## tantalum tungsten tin sulfide TaW2SnS8, neutral S monovacancy (next to 2 Sn and 1 W) in a sheet, 36-atom cell
PBEsol results
remark: doubtful
work function: 5.49 eV

## GeSc5Te4 [I4/m, no. 87]
PBEsol results
E_form: -1.16 eV per atom

## PdAg4Zn5 [P4/mmm], (101) surface, 9.1 Å film
PBEsol results
surface energy γ: 1.33 J/m^2

## intermetallic Co3Ni4Al7 [P4mm, no. 99]
PET-OMat-S (machine-learned potential) results
bulk modulus B_0: 164 GPa

## KHBr2 [P63/mmc], (11-20) surface, 10.2 Å film
HSE06 results
computed direct gap E_g,dir: 5.559 eV

## FeCoPt5Ni3 [Cm]
PBEsol results
density ρ: 16.21 g/cc
average nearest-neighbor distance: 2.605 angstrom
lattice constant a: 8.151 angstrom
unit-cell edge length b: 3.794 angstrom
length of lattice vector c: 8.399 angstrom
lattice angle β of the conventional cell: 92.38 deg

## CaGeHfO5 [C2/c, no. 15]
r2SCAN results
lattice constant a: 6.829 angstrom
unit-cell edge length b: 9.104 angstrom
length of lattice vector c: 7.440 angstrom

## two-layer pseudowollastonite (monocalcium silicate), substitutional Cr on the Si site (site 2 of 2), 1 in 6
PBEsol results
remark: doubtful: two programs disagree under PBEsol
maximum spin magnetic moment on a single atom: 1.490 μB

## BrCs3H2 [P-3m1, no. 164], substitutional Ba on the Cs site (next to 6 H), 1 in 12
r2SCAN0 results
remark: doubtful: the k-mesh, or the interpolation on it, may be too coarse
computed widest DOS gap near the Fermi level E_F: 3.805 eV

## FeB-type HfSi [Pnma]
rev-vdW-DF2 results
electronic density of states near the Fermi level (within about 0.2 eV): 0.214 states/eV per atom

## barium silver zinc germanide Ba2AgZn4Ge3 [P-4m2, no. 115], neutral Zn monovacancy (site 2 of 3), 40-atom cell
PBEsol results
electronic density of states near the Fermi level (within about 0.4 eV): 0.363 states/eV per atom

## rubidium magnesium antimonide RbMgSb [P4/nmm, no. 129], neutral Sb monovacancy, 48-atom cell
r2SCAN+D3(BJ)-ATM results
total magnetization of the cell: 0.983 μB
maximum spin magnetic moment on a single atom: 0.056 μB